K2NaNiF6 (I4/mmm) / r²SCAN / magnetic moment 0.10 μB per atom